First-principles data

ScTaZn4 [P63mc, no. 186] by PBEsol => second-order elastic constant C33 216.1 GPa, second-order elastic constant C44 64.76 GPa, Poisson's ratio (Voigt–Reuss–Hill average) 0.273, longitudinal acoustic velocity (polycrystalline average) 4.909 km/s, speed of sound (shear waves, polycrystal) 2.742 km/s, Debye temperature from elastic constants 367.1 K
ScZr4TiSn4 [P4/m, no. 83] by r²SCAN => second-order elastic constant C33 151.7 GPa, second-order elastic constant C44 81.64 GPa, Poisson's ratio (Voigt–Reuss–Hill average) 0.258, longitudinal acoustic velocity (polycrystalline average) 5.209 km/s, speed of sound (shear waves, polycrystal) 2.974 km/s, Debye temperature from elastic constants 348.6 K
Ti8NiHg3 [P4/mmm] by PBEsol => second-order elastic constant C33 151.5 GPa, second-order elastic constant C44 74.43 GPa, Poisson's ratio (Voigt–Reuss–Hill average) 0.340, longitudinal acoustic velocity (polycrystalline average) 4.649 km/s, speed of sound (shear waves, polycrystal) 2.287 km/s, Debye temperature from elastic constants 298.9 K
W5Rh [P4/mmm, no. 123] by HSEsol => second-order elastic constant C33 426.5 GPa, second-order elastic constant C44 135.2 GPa, Poisson's ratio (Voigt–Reuss–Hill average) 0.352, longitudinal acoustic velocity (polycrystalline average) 5.064 km/s, speed of sound (shear waves, polycrystal) 2.417 km/s, Debye temperature from elastic constants 326.2 K
Sr2PtCoSi2 [P-4m2] by PBEsol => second-order elastic constant C33 28.27 GPa, second-order elastic constant C44 25.14 GPa, Poisson's ratio (Voigt–Reuss–Hill average) 0.176, longitudinal acoustic velocity (polycrystalline average) 3.531 km/s, speed of sound (shear waves, polycrystal) 2.214 km/s, Debye temperature from elastic constants 256.7 K
In2GaAl2Sb5 [I-4m2, no. 119] by PBEsol => second-order elastic constant C33 70.68 GPa, second-order elastic constant C44 32.05 GPa, Poisson's ratio (Voigt–Reuss–Hill average) 0.278, empirically predicted hardness H_V 3.835 GPa, longitudinal acoustic velocity (polycrystalline average) 4.015 km/s, speed of sound (shear waves, polycrystal) 2.228 km/s
Mo6Al7 [R-3m, no. 166] by PBEsol => second-order elastic constant C33 375.9 GPa, second-order elastic constant C44 82.00 GPa, Poisson's ratio (Voigt–Reuss–Hill average) 0.260, longitudinal acoustic velocity (polycrystalline average) 6.912 km/s, speed of sound (shear waves, polycrystal) 3.937 km/s, Debye temperature from elastic constants 532.4 K
Sc6Cu2ZnAg3 [I4mm, no. 107] by PBEsol => second-order elastic constant C33 121.6 GPa, second-order elastic constant C44 54.52 GPa, Poisson's ratio (Voigt–Reuss–Hill average) 0.319, longitudinal acoustic velocity (polycrystalline average) 4.892 km/s, speed of sound (shear waves, polycrystal) 2.520 km/s, Debye temperature from elastic constants 319.4 K
TaS2 [R-3m] by rVV10 => second-order elastic constant C33 55.83 GPa, second-order elastic constant C44 8.76 GPa, Poisson's ratio (Voigt–Reuss–Hill average) 0.269
Nb2NiAl3 [R-3m, no. 166] by HSE06 => second-order elastic constant C33 343.9 GPa, second-order elastic constant C44 117.5 GPa, Poisson's ratio (Voigt–Reuss–Hill average) 0.216, longitudinal acoustic velocity (polycrystalline average) 7.353 km/s, speed of sound (shear waves, polycrystal) 4.426 km/s, Debye temperature from elastic constants 594.5 K
RbNa2AgO2 [I4/mmm], on the lattice of CsNa2AgO2 by PBEsol => second-order elastic constant C33 33.19 GPa, second-order elastic constant C44 2.57 GPa, Poisson's ratio (Voigt–Reuss–Hill average) 0.376
TiNbGa2As2 [P4mm, no. 99] by HSE06 => second-order elastic constant C33 227.8 GPa, second-order elastic constant C44 37.91 GPa, Poisson's ratio (Voigt–Reuss–Hill average) 0.288, longitudinal acoustic velocity (polycrystalline average) 5.422 km/s, speed of sound (shear waves, polycrystal) 2.958 km/s, Debye temperature from elastic constants 383.6 K